Compound  Space group  System  Theory  Remark  Result
tetragonal PdCu4  I4/m  +2.25% strain along the [001] axis, no transverse cell relaxation  DFT-r2SCAN  -  density of states within about 0.2 eV of the Fermi level 0.309 states/eV per atom; energy relative to the unstrained cell 3.792 meV/atom; uniaxial stress, positive in tension 4.314 GPa
rhombohedral Ca2FeAgO6  R-3  -  PBEsol+SOC  -  density of states within about 0.2 eV of the Fermi level 0.417 states/eV per atom; largest spin moment on one atom 2.364 μB; largest orbital moment on one atom, in size 0.008 μB
cubic Mo6SiAs  Pm-3  -  DFT-HSE06  -  density of states within about 0.2 eV of the Fermi level 0.435 states/eV per atom
NbW2Mo  F-43m  -  SCAN+rVV10  doubtful  density of states within about 0.2 eV of the Fermi level 0.408 states/eV per atom